Computed values

Crystal & Space group & Case & Theory & Remark & Result \\
\hline
La$_{4}$CuAlO$_{8}$ & C2/m, no. 12 & +2.4% (010) biaxial strain & PBEsol & doubtful & orientationally averaged effective hole mass (harmonic average) 2.536 m_e \\
TiWO5 & Pmc21 & - & TPSS & doubtful & orientationally averaged effective hole mass (harmonic average) 1.781 m_e \\
Pb$_{3}$CdSe$_{4}$ & C2/m, no. 12 & (100) biaxial strain, ε$_{∥}$ = +3%, ε$_{⊥}$ = 0 & PBE & doubtful & orientationally averaged effective hole mass (harmonic average) 0.252 m_e \\
MgSn5O6 & P4mm & +0.8% biaxial strain in the (001) plane & PBE+D3(BJ) & - & orientationally averaged effective hole mass (harmonic average) 1.505 m_e; E$_{strain}$ 1.023 meV atom⁻¹; mean in-plane stress (negative in compression) 1.304 GPa \\
α-PbO2-type SnO2 & Pbcn & - & PBEsol & doubtful & orientationally averaged effective hole mass (harmonic average) 2.208 m_e \\
InGa$_{3}$Al$_{2}$N$_{6}$ & Pm, no. 6 & - & r2SCAN & doubtful & orientationally averaged effective hole mass (harmonic average) 0.566 m_e \\
ordered In$_{0.2}$Al$_{0.8}$P & R3m, no. 160 & ε_[0001] = -1%, uniaxial & PBE & - & orientationally averaged effective hole mass (harmonic average) 0.374 m_e; E$_{strain}$ 0.953 meV atom⁻¹; applied uniaxial stress (σ > 0 for tension) -1.376 GPa \\
Sc$_{2}$O$_{3}$ & C2/m, no. 12 & ε_[001] = -2.4%, uniaxial & PBEsol & - & orientationally averaged effective hole mass (harmonic average) 2.698 m_e; E$_{strain}$ 4.576 meV atom⁻¹; applied uniaxial stress (σ > 0 for tension) -4.716 GPa \\
WTe$_{2}$ & - & 2D sheet, ε$_{biax}$ = +0.75% in plane & SCAN & - & orientationally averaged effective hole mass (harmonic average) 0.355 m_e; average in-plane stress σ$_{2D}$ (+ tensile, − compressive) 0.816 N/m \\
ordered W$_{0.5}$Mo$_{0.5}$STe & - & 2D sheet, ε$_{biax}$ = +4.8% in plane & r2SCAN & - & orientationally averaged effective hole mass (harmonic average) 1.909 m_e; E$_{strain}$ 55.97 meV atom⁻¹; average in-plane stress σ$_{2D}$ (+ tensile, − compressive) 5.323 N/m \\
MgZn3O4 & P3m1 & +2% biaxial strain in the (0001) plane, other dimensions held & PBEsol & - & orientationally averaged effective hole mass (harmonic average) 0.593 m_e; E$_{strain}$ 8.763 meV atom⁻¹; mean in-plane stress (negative in compression) 5.938 GPa \\
hexagonal GeSb$_{2}$Te$_{4}$ & R$\bar{3}$m, no. 166 & - & LDA & doubtful: the gap is so narrow that the bands may be inverted & orientationally averaged effective hole mass (harmonic average) 0.061 m_e \\
rhombohedral perovskite HgTiO$_{3}$ & R$\bar{3}$c, no. 167 & ε_[1$\bar{1}$00] = +2%, uniaxial & AM05 & doubtful & orientationally averaged effective hole mass (harmonic average) 3.848 m_e \\
Ba$_{2}$BiTaO$_{6}$ & Pmm2, no. 25 & ε_[001] = +2%, uniaxial & PBE & doubtful & orientationally averaged effective hole mass (harmonic average) 1.129 m_e \\
CPH$_{6}$F & - & 2D sheet & TPSS & - & orientationally averaged effective hole mass (harmonic average) 3.115 m_e \\
Hg2Mg3S4Se & R3m & - & PBEsol & doubtful: the gap is so narrow that the bands may be inverted & orientationally averaged effective hole mass (harmonic average) 0.170 m_e \\
Bi2ScAlO6 & P4/mmm & - & PBEsol & doubtful & orientationally averaged effective hole mass (harmonic average) 1.422 m_e \\
Sn2ZrGeO8 & Pmm2 & - & PBE & doubtful & orientationally averaged effective hole mass (harmonic average) 1.805 m_e \\
HfZrP2Br2 & - & sheet & PBEsol & doubtful & orientationally averaged effective hole mass (harmonic average) 0.714 m_e \\
beta-Si3N4 & P63/m & +2% biaxial strain in the (10-10) plane & PBE & - & orientationally averaged effective hole mass (harmonic average) 1.015 m_e; mean in-plane stress (negative in compression) 8.828 GPa \\
Zn$_{2}$As$_{2}$O$_{7}$ & C2/m, no. 12 & (010) biaxial strain, ε$_{∥}$ = +2%, ε$_{⊥}$ = 0 & r2SCAN & - & orientationally averaged effective hole mass (harmonic average) 1.574 m_e; E$_{strain}$ 7.784 meV atom⁻¹; mean in-plane stress (negative in compression) 5.285 GPa \\
AlScO$_{3}$ & P3m1, no. 156 & - & PBE & doubtful & orientationally averaged effective hole mass (harmonic average) 6.752 m_e \\
ordered In$_{0.2}$Ga$_{0.4}$Al$_{0.4}$P & Imm2, no. 44 & -3.6% (010) biaxial strain & revTPSS & - & orientationally averaged effective hole mass (harmonic average) 0.293 m_e \\
La2GeI2 & R-3m & - & rev-vdW-DF2 & doubtful & orientationally averaged effective hole mass (harmonic average) 0.420 m_e \\